First-principles data

| Crystal | System | Functional | Remark | log10 of the desorption prefactor of the molecularly adsorbed species in s⁻¹ at 250 °C |
|---|---|---|---|---|
| bare Ru(0001) | RuO4 adsorbed on a full inhibitor layer of HCOOH (bound by HCOOH → CHO2* + ½ H2; 7.6 per nm²), 1.57 nm² cell | transition-state theory on r²SCAN+rVV10 | not checked against measurements; with estimated vibrations | 17.7 |